First-principles data

Al<sub>12</sub>CuLi<sub>8</sub>Na<sub>3</sub>O<sub>24</sub> (space group P-3m1) by HSE06 => calculated band gap 4.9 eV